Computed values

When PtNi3Si4 [R3] is calculated with PBEsol, the electronic density of states near the Fermi level (within about 0.2 eV) is 0.383 states/eV per atom.
When SbFeO3 [R3m] (+4.5% uniaxial strain along [1-100]) is calculated with LAK, the electronic density of states near the Fermi level (within about 0.2 eV) is 0.123 states/eV per atom, the DOS spin polarization near EF is -35.86 % and the maximum atom-resolved spin moment is 4.201 Bohr magnetons.